Calculated properties

Compound & Space group & Functional & r2SCAN-calculated ε$_{inf}$ \\
\hline
ilmenite-type ZnSiO$_{3}$ & R$\bar{3}$, rhombohedral & r2SCAN & 3.54 \\
benitoite-type BaO$_{9}$Si$_{3}$Sn & - & r2SCAN & 2.75 \\
KVO$_{3}$·H$_{2}$O & Pnma, orthorhombic & r2SCAN & 2.95 \\
LiPbCl$_{3}$ & R3c, rhombohedral & r2SCAN & 3.81 \\
TlBiO2 & P21/m & r2SCAN & 6.13 \\
Cu$_{2}$GeI$_{4}$ & P2/m, monoclinic & r2SCAN & 6.55 \\
CsMoO$_{3}$(OH) & P2$_{1}$/c, monoclinic & r2SCAN & 2.67 \\
ThZnAsN & R-3m & r2SCAN & 10.54 \\
ordered Cs$_{0.4}$Li$_{0.6}$F & P321, trigonal & r2SCAN & 1.95 \\
SrCu$_{2}$O$_{2}$ & I4$_{1}$/amd, tetragonal & r2SCAN & 5.56 \\
zircon-type YPO$_{4}$ & - & r2SCAN & 3.12 \\
Ba$_{3}$O(CO$_{4}$) & Pnma, orthorhombic & r2SCAN & 3.60 \\